{"formula": "Ga3IrSc3", "sg": "C2/m, monoclinic", "xc": "DFT (r2SCAN)", "width of hyperbolic range [eV]": 0.00, "mean interband ε2 from 800 to 2500 nm": 35}
{"formula": "Pt2NiV", "sg": "Pmmn, orthorhombic", "xc": "DFT (r2SCAN)", "width of hyperbolic range [eV]": 0.00, "mean interband ε2 from 800 to 2500 nm": 52}
{"formula": "Zn2Y2Se", "sg": "R-3m, rhombohedral", "xc": "DFT (r2SCAN)", "width of hyperbolic range [eV]": 0.00, "mean interband ε2 from 800 to 2500 nm": 22}
{"formula": "La2AgGa3Al4", "sg": "P-4m2", "xc": "DFT (r2SCAN)", "width of hyperbolic range [eV]": 0.00, "mean interband ε2 from 800 to 2500 nm": 47}
{"formula": "Al2Zn9Sc3", "sg": "Immm, orthorhombic", "xc": "DFT (r2SCAN)", "width of hyperbolic range [eV]": 0.00, "mean interband ε2 from 800 to 2500 nm": 44}
{"formula": "Cd2Tb", "sg": "P6/mmm, hexagonal", "xc": "DFT (r2SCAN)", "width of hyperbolic range [eV]": 0.00, "mean interband ε2 from 800 to 2500 nm": 20}
{"formula": "CuRh2Mg3", "sg": "P4/mmm, tetragonal", "xc": "DFT (r2SCAN)", "width of hyperbolic range [eV]": 0.00, "mean interband ε2 from 800 to 2500 nm": 37}
{"formula": "MgScY2", "sg": "Imm2, orthorhombic", "xc": "DFT (r2SCAN)", "width of hyperbolic range [eV]": 0.00, "mean interband ε2 from 800 to 2500 nm": 30}
{"formula": "Al6Zn5Ag", "sg": "Cmmm, orthorhombic", "xc": "DFT (r2SCAN)", "width of hyperbolic range [eV]": 0.00, "mean interband ε2 from 800 to 2500 nm": 36}
{"formula": "SnAl4Au3Ba2", "sg": "P-4m2, tetragonal", "xc": "DFT (r2SCAN)", "width of hyperbolic range [eV]": 0.00, "mean interband ε2 from 800 to 2500 nm": 35}
{"formula": "Rh3AgIn4", "sg": "R-3m", "xc": "DFT (r2SCAN)", "width of hyperbolic range [eV]": 0.00, "mean interband ε2 from 800 to 2500 nm": 44}
{"formula": "Pb4AuCa5", "sg": "P4/mmm, tetragonal", "xc": "DFT (r2SCAN)", "width of hyperbolic range [eV]": 0.00, "mean interband ε2 from 800 to 2500 nm": 23}
{"formula": "La8As3PTe4", "sg": "R-3m, rhombohedral", "xc": "r2SCAN+rVV10", "width of hyperbolic range [eV]": 0.00, "mean interband ε2 from 800 to 2500 nm": 5.1}
{"formula": "Sn2GaMg8", "sg": "C2/m, monoclinic", "xc": "DFT (r2SCAN)", "width of hyperbolic range [eV]": 0.00, "mean interband ε2 from 800 to 2500 nm": 38}
{"formula": "Mg3Ag2In", "sg": "P4/mmm", "xc": "DFT (r2SCAN)", "width of hyperbolic range [eV]": 0.00, "mean interband ε2 from 800 to 2500 nm": 45}
{"formula": "Ni2Zr3Hf2", "sg": "C2/m, monoclinic", "xc": "DFT (r2SCAN)", "width of hyperbolic range [eV]": 0.00, "mean interband ε2 from 800 to 2500 nm": 42}